B20 PtAl, Nb-for-Pt substitution, 1 out of 16; MACE-MPA-0 (machine-learned potential); ΔE_sub: 2.51 eV
PuRu3C in Pm-3m; DFT-r2SCAN; density of states N(E) averaged over approximately EF ± 0.4 eV: 0.640 states/eV per atom; near-EF spin polarization: 38.41 %; max. atomic spin moment ms: 4.380 Bohr magnetons